## W(110) (bare) against a-Si3N4 terminated by NH2 at 4.3 per nm² and NH at 4.3 per nm², initial uptake of tetrakis(tert-butoxo)hafnium after the inhibitor acetylacetone (enol) (100 Pa; a layer with a one-molecule gap in each cell wherever it stays), 10 Pa precursor partial pressure
transition-state theory on rev-vdW-DF2//r2SCAN+rVV10 (no better than guessing on published processes) results
remark: this method missed its lab check on sticking probabilities; first steps on ideal surfaces, not a film's selectivity; one patch of a glass that a learned potential made; the slab has a lower form; this approach missed its lab check on selectivity; uptake on W(110) is rough
log10 of the uptake rate on W(110) over that on Si3N4 (150 °C): -3.5
log10 of the uptake rate on W(110) over that on Si3N4 (250 °C): -2.9
log10 of the uptake rate on W(110) over that on Si3N4 (350 °C): -2.5